Calculated properties

formula, case, theory, remark, "minimum segregation energy over all sites, relative to the most stable bulk Al site (negative if bound) [eV]"
Mg at the Σ11 (113)[1-10] symmetric tilt grain boundary in fcc Al, 1.08 solute atoms per nm², r2SCAN, this method missed its lab check, -0.13